Within DFT-PBEsol, a (112̄0)-oriented surface of YH₂Cl (P6/mmm) (15.2 Å film) is found to have a surface energy per unit area of 0.58 J/m².

Within DFT (LDA), a (112̄0)-oriented surface of AuAg₄In (P3m1) (4.4 Å film) (remark: doubtful: it includes the strain energy of another functional's geometry) is found to have a surface energy per unit area of 1.30 J/m².

The (110) surface of In2SeS (Pmn21) (11.4 Å film) was studied in PBEsol+D3(BJ) (remark: doubtful: it includes the strain energy of another functional's geometry), where its surface energy per unit area equals 0.99 J/m².

A (100)-oriented surface of Hf₄ZrC₂N₃ (C2/m) (14.0 Å film) was studied in HSE12 (remark: doubtful: it includes the strain energy of another functional's geometry), where its surface energy per unit area equals 2.94 J/m².

Within HSE03, a (010)-oriented surface of Sc₅HfN₆ (C2/m) (14.2 Å film) (remark: doubtful: it includes the strain energy of another functional's geometry) is found to have a surface energy per unit area of 2.88 J/m².

The (010) surface of Ag3TeSe4 (Pmn21) (14.5 Å film) was studied in r2SCAN+SOC (remark: doubtful: it includes the strain energy of another functional's geometry), where its surface energy per unit area equals 0.10 J/m².

A (110)-oriented surface of TiSnS₃Se (Imm2) (10.1 Å film) was studied in DFT-HSE06 (remark: doubtful: it includes the strain energy of another functional's geometry), where its surface energy per unit area equals 0.28 J/m².

Within DFT (LDA), a (010)-oriented surface of Na₂CN₂ (sodium cyanamide) (C2/m) (19.8 Å film) (remark: doubtful: it includes the strain energy of another functional's geometry) is found to have a surface energy per unit area of 0.45 J/m².